Calculated properties

We ran r2SCAN on ordered Hf0.5Ti0.5C (10-14) [R-3m, No. 166] and found that its workfunction is 4.35 eV.
When Zn4ScTe6 (0001) [P-3m1, No. 164] is calculated with r2SCAN, the workfunction is 6.31 eV.
When the (101) surface of MoPt [Pmma] is calculated with r2SCAN, the workfunction is 4.38 eV.
We ran r2SCAN on Hf2Cd2N (0001) [P-3m1, No. 164] and found that its workfunction is 4.42 eV.
We ran r2SCAN on Co3Si7 (111) [Im-3m, No. 229] (no spin) and found that its workfunction is 4.59 eV.
We ran optB86b-vdW on BiTeSe4 (100) [P2/m, No. 10] and found that its workfunction is 5.77 eV.
We ran r2SCAN on a (331)-oriented surface of damiaoite (PtIn2) and found that its workfunction is 4.31 eV.
When ZrGa2 (10-11) [P6_3/mmc, No. 194] is calculated with r2SCAN, the workfunction is 4.14 eV.
When PtCuBe2 (100) [Fm-3m, No. 225] is calculated with r2SCAN, the workfunction is 4.26 eV.
We ran r2SCAN on hafnium diantimonide (001) [C2/m, No. 12] and found that its workfunction is 4.85 eV.
We ran r2SCAN on NiGaGe (11-20) [R-3m, No. 166] (no spin) and found that its workfunction is 4.72 eV.
We ran r2SCAN on Pt2Ge (02-21) [P-3, No. 147] and found that its workfunction is 5.11 eV.
We ran r2SCAN on Pd8AuZn2 (40-3) [C2/m, No. 12] and found that its workfunction is 4.99 eV.
We ran r2SCAN on the (010) surface of Mg2Cu [Fddd] and found that its workfunction is 3.79 eV.
We ran r2SCAN+rVV10 on Pb2Sc5Ti2N6 (0001) [P6_3/mmc, No. 194] and found that its workfunction is 4.68 eV.
We ran r2SCAN on AuReN2 (11-22) [P-6m2, No. 187] and found that its workfunction is 5.04 eV.
We ran r2SCAN on Ti4Hg4C3 (0001) [P-3m1, No. 164] and found that its workfunction is 4.50 eV.
We ran r2SCAN on Pd4AgHg3 (100) [P4/mmm, No. 123] and found that its workfunction is 4.51 eV.
We ran r2SCAN on D0a Cu3Al (121) and found that its workfunction is 4.77 eV.
We ran r2SCAN on MoGaAl (131) [Cmcm, No. 63] and found that its workfunction is 4.50 eV.
We ran r2SCAN+rVV10 on FeB-type thorium monosilicide (102) and found that its workfunction is 3.57 eV.
When V3Be2Si (130) [Cmcm, No. 63] is calculated with r2SCAN, the workfunction is 4.67 eV.
When Pt4AlTe4Br3 (0001) [P-3m1, No. 164] is calculated with r2SCAN+rVV10, the workfunction is 5.84 eV.
When MgRuRhIrGeSi (001) [Pnma, No. 62] is calculated with r2SCAN, the workfunction is 4.48 eV.
We ran r2SCAN on Co2MnSb (010) [Cmcm, No. 63] and found that its workfunction is 4.03 eV.
When the (10-10) surface of HfTiW2C4 [P-3m1] is calculated with r2SCAN, the workfunction is 4.03 eV.
We ran r2SCAN on the (0001) surface of Ru3Zn [P-3m1] and found that its workfunction is 4.62 eV.
When Zr19N20 (0001) [P-3m1, No. 164] is calculated with r2SCAN, the workfunction is 6.64 eV.
When the (010) surface of RuIr3O8 [Immm] is calculated with r2SCAN, the workfunction is 5.69 eV.
When Ta3Ga2C2 (01-13) [P-3m1, No. 164] is calculated with r2SCAN, the workfunction is 3.94 eV.
When AgCo2O4 (11-3) [P2/m, No. 10] is calculated with r2SCAN, the workfunction is 6.08 eV.
We ran r2SCAN+rVV10 on Zr2Bi (112) [I4/mmm, No. 139] and found that its workfunction is 3.87 eV.